Simulation summary

Crystal & System & Method & Remark & Change in spin moment of the ferromagnetic slab upon adsorption [μB per molecule] \\
\hline
clean Ni(111) single-crystal surface & ordered monolayer of the carboxylic acid C7HF5O2 (R-COOH → RCOO* + ½ H2, R = pentafluorophenyl), molecular coverage 2.75 nm⁻², 1 per periodic cell & rev-vdW-DF2 & not checked against measurements; uncertain by about 0.2 μB & 0.0 \\
clean Co(0001) single-crystal surface & ordered monolayer of the carboxylic acid C8H8O2 (R-COOH → RCOO* + ½ H2, R = benzyl), molecular coverage 3.81 nm⁻², 2 per periodic cell & BEEF-vdW on rev-vdW-DF2 geometries & not checked against measurements; uncertain by about 0.2 μB & -0.1 \\